DFT results

* hexagonal BC7 (space group P6_3/mmc, hexagonal): r2SCAN+D4 bulk modulus 157 GPa
* tetragonal bismuth copper oxide (BiCu2O4) (space group I4_1/a, tetragonal): PBEsol volume 11 Å³/atom
* Sr7PbCu24O32 (space group Pmmm): r2SCAN+U net moment 0.0 μB/atom
* rhombohedral potassium zirconium oxide (KZr4O3) (space group R-3m, rhombohedral): r²SCAN net moment 0.0 μB/atom
* trigonal V2CH2 (space group P-3m1, trigonal): r²SCAN bulk modulus 227 GPa
* monoclinic nickel telluride (NiTe3) (space group P2/m, monoclinic): r2SCAN+rVV10 net moment 0.0 μB/atom
* V3Ru (space group Fm-3m): r²SCAN (remark: the magnetic order is undecided) net moment 0.0 μB/atom
* ScV3O9 (space group P-1): r2SCAN+U density 3.72 g/cm³, energy above competing phases 30 meV/atom